First-principles data

formula  space group  case  method  mean radial shift ⟨Δr⟩ of the defect's first neighbours (negative if inward) [Å]  greatest distance moved by any host atom [Å]
Sn5Si7  #25  neutral Si monovacancy (V_Si) (site 4 of 7), 24-atom cell  r²SCAN  -0.239  0.336
Mg4KSb3  #123  neutral K monovacancy (V_K), 32-atom cell  r²SCAN  -0.007  0.093
Cu4AgF8  #12  neutral F monovacancy (V_F) (site 2 of 3), 26-atom cell  r²SCAN  0.024  0.624
Al3Ni2La  #191  neutral Al monovacancy (V_Al), 36-atom cell  r²SCAN  0.048  0.152
CuAgK2F6  #139  neutral K monovacancy (V_K), 30-atom cell  r²SCAN  0.051  0.168
Zr7TiN8  P4/mmm  neutral Zr vacancy (site 2 of 3), 32-atom cell  r²SCAN  0.058  0.084
Zn3Hg2Se5  #8  neutral Hg on the Se site (Hg_Se) (site 2 of 3), 30-atom cell  HSE06  0.068  0.805
GaCr3V4  #123  neutral Cr monovacancy (v_Cr) (site 1 of 3), 32-atom cell  r²SCAN  -0.044  0.047
SnHf2Sb3  #115  neutral Sb monovacancy (V_Sb) (5-fold site), 24-atom cell  r²SCAN  0.132  0.177
YSc5S6  C2/m  neutral Sc vacancy (site 1 of 3), 36-atom cell  r²SCAN  0.023  0.058
Rh3Ir2  #2  neutral Rh monovacancy (V_Rh) (site 3 of 3), 30-atom cell  r²SCAN  -0.037  0.065
Ga3PtBa  #107  neutral Ga on the Pt site (Ga_Pt), 25-atom cell  r²SCAN  0.076  0.165
AlGa3P2Sb2  #6  neutral P on the Sb site (P_Sb) (next to 4 Ga), 32-atom cell  r²SCAN  -0.203  0.211
NbGaBa2O6  #123  neutral Nb on the Ga site (Nb_Ga), 40-atom cell  r²SCAN  -0.043  0.097
Ag4PdSr  #216  neutral Ag on the Pd site (Ag_Pd), 24-atom cell  r²SCAN  0.016  0.042
Al3Ga2As5  #8  neutral As monovacancy (V_As) (site 1 of 5), 30-atom cell  r²SCAN  -0.226  0.265